r²SCAN+U gives tetragonal Co$_2$FeF$_6$ [P4$_2$/mnm] an average Bader charge of Co of 1.56 e, an average Bader charge of Fe of 1.61 e and an average Bader charge of F of -0.79 e.

r2SCAN meta-GGA predicts that tetragonal Ba$_2$Au$_4$Zn$_3$In [P$\bar{4}$m2] has an average Bader charge of Ba of 1.34 e, an average Bader charge of Au of -0.97 e, an average Bader charge of Zn of 0.28 e and an average Bader charge of In of 0.35 e.

r2SCAN meta-GGA predicts that rhombohedral YCuGa$_2$ [R$\bar{3}$m] has an average Bader charge of Y of 1.66 e, an average Bader charge of Cu of -0.47 e and an average Bader charge of Ga of -0.60 e.

r²SCAN+rVV10 predicts that tetragonal Cs$_3$CdBr$_5$ [I4/mcm] has an average Bader charge of Cs of 0.84 e, an average Bader charge of Cd of 0.99 e and an average Bader charge of Br of -0.71 e.

r2SCAN meta-GGA predicts that monoclinic Y$_2$ZnIn$_2$ [C2/m] has an average Bader charge of Y of 1.55 e, an average Bader charge of Zn of -0.67 e and an average Bader charge of In of -1.21 e.

r2SCAN meta-GGA predicts that monoclinic Au$_5$Zn$_7$ [C2/m] has an average Bader charge of Au of -0.73 e and an average Bader charge of Zn of 0.52 e.

r2SCAN meta-GGA predicts that monoclinic Pr$_2$SbO$_5$F [P2$_1$/c] has an average Bader charge of Pr of 2.29 e, an average Bader charge of Sb of 3.03 e, an average Bader charge of O of -1.36 e and an average Bader charge of F of -0.84 e.

r2SCAN meta-GGA gives YCoAl2 [Cmmm] an average Bader charge of Y of 1.64 e, an average Bader charge of Co of -2.58 e and an average Bader charge of Al of 0.47 e.

r2SCAN meta-GGA gives rhombohedral dirhodium trioxide [R$\bar{3}$c] an average Bader charge of Rh of 1.38 e and an average Bader charge of O of -0.92 e.

r2SCAN meta-GGA gives orthorhombic TaV$_2$WMo$_5$ [Cmc2$_1$] an average Bader charge of Ta of 0.29 e, an average Bader charge of V of 0.63 e, an average Bader charge of W of -0.50 e and an average Bader charge of Mo of -0.21 e.

r2SCAN meta-GGA predicts that V3Ni12Al [P-6m2] has an average Bader charge of V of 1.17 e, an average Bader charge of Ni of -0.46 e and an average Bader charge of Al of 2.06 e.

r²SCAN+rVV10 gives Rb2NaScI6 [Fm-3m] an average Bader charge of Rb of 0.88 e, an average Bader charge of Na of 0.86 e, an average Bader charge of Sc of 1.82 e and an average Bader charge of I of -0.74 e.

r²SCAN+rVV10 predicts that triclinic C$_{15}$H$_8$FNO$_2$ [P$\bar{1}$] has an average Bader charge of C of 0.23 e, an average Bader charge of H of 0.13 e, an average Bader charge of O of -1.20 e, an average Bader charge of N of -1.36 e and an average Bader charge of F of -0.70 e.

r2SCAN meta-GGA gives monoclinic TiPt$_8$Cu$_2$ [C2/m] an average Bader charge of Ti of 1.71 e, an average Bader charge of Pt of -0.32 e and an average Bader charge of Cu of 0.41 e.

r²SCAN+U gives monoclinic Y$_2$MgCoO$_6$ [P2$_1$/c] an average Bader charge of Y of 2.24 e, an average Bader charge of Mg of 1.75 e, an average Bader charge of Co of 1.69 e and an average Bader charge of O of -1.32 e.

r2SCAN meta-GGA predicts that Sm11Ni4In9 [Cmmm] has an average Bader charge of Sm of 1.27 e, an average Bader charge of Ni of -1.21 e and an average Bader charge of In of -1.01 e.

r2SCAN meta-GGA predicts that tetragonal Ca$_5$GaGe$_2$ [I4/mcm] has an average Bader charge of Ca of 1.30 e, an average Bader charge of Ga of -2.62 e and an average Bader charge of Ge of -1.93 e.

r2SCAN meta-GGA predicts that Sr2La2MgTi3O12 [P21/c] has an average Bader charge of Sr of 1.62 e, an average Bader charge of La of 2.14 e, an average Bader charge of Mg of 1.75 e, an average Bader charge of Ti of 2.33 e and an average Bader charge of O of -1.35 e.

r2SCAN meta-GGA gives monoclinic Ba$_2$LaHfO$_6$ [C2/m] an average Bader charge of Ba of 1.58 e, an average Bader charge of La of 2.10 e, an average Bader charge of Hf of 2.66 e and an average Bader charge of O of -1.32 e.

r2SCAN meta-GGA predicts that tetragonal SrRh$_2$InSn [P4/nmm] has an average Bader charge of Sr of 1.42 e, an average Bader charge of Rh of -0.96 e, an average Bader charge of In of 0.28 e and an average Bader charge of Sn of 0.21 e.

r²SCAN+rVV10 gives trigonal Ba$_3$CaU$_2$S$_9$ [P$\bar{3}$m1] an average Bader charge of Ba of 1.60 e, an average Bader charge of Ca of 1.47 e, an average Bader charge of U of 2.15 e and an average Bader charge of S of -1.18 e.

r2SCAN meta-GGA gives monoclinic La$_3$NiPd$_2$ [P2$_1$/m] an average Bader charge of La of 1.29 e, an average Bader charge of Ni of -1.14 e and an average Bader charge of Pd of -1.37 e.

r2SCAN meta-GGA gives orthorhombic VW$_2$Al [Ama2] an average Bader charge of V of 0.75 e, an average Bader charge of W of -1.05 e and an average Bader charge of Al of 1.36 e.

r2SCAN meta-GGA gives monoclinic Ba$_2$AuIn$_3$ [Cm] an average Bader charge of Ba of 1.21 e, an average Bader charge of Au of -1.15 e and an average Bader charge of In of -0.42 e.